Simulation summary

β-CrAsO4
functional: the RPA on the spins' coupling (on r2SCAN+U's orbitals)
remark: too small to rank the orders
RPA ferromagnetic stabilization energy: 0.0 meV per magnetic atom

LaFe3B4O12 (R32, No. 155)
functional: the RPA on the spins' coupling (on r2SCAN+U's orbitals)
RPA ferromagnetic stabilization energy: -13 meV per magnetic atom

V3Sr5O13 (P63/m, No. 176)
functional: RPA, on the try's structure
RPA ferromagnetic stabilization energy: -7 meV per magnetic atom

PdCrSbO6 (P42nm)
functional: the RPA on the spins' coupling (on r2SCAN+U's orbitals)
remark: too small to rank the orders
RPA ferromagnetic stabilization energy: -3 meV per magnetic atom

Fe2CaSi4O12 (C2, No. 5)
functional: the RPA on the spins' coupling (on r2SCAN+U's orbitals)
RPA ferromagnetic stabilization energy: -5 meV per magnetic atom

V3TiO9 (Cc, No. 9)
functional: the RPA on the spins' coupling (on r2SCAN+U's orbitals)
remark: too small to rank the orders
RPA ferromagnetic stabilization energy: -1 meV per magnetic atom

Mn2Fe3WP6O24 (R3, No. 146)
functional: the RPA on the spins' coupling (on r2SCAN+U's orbitals)
RPA ferromagnetic stabilization energy: -14 meV per magnetic atom

SnMn2CaO6 (R3, No. 146)
functional: the RPA on the spins' coupling (on r2SCAN+U's orbitals)
RPA ferromagnetic stabilization energy: 6 meV per magnetic atom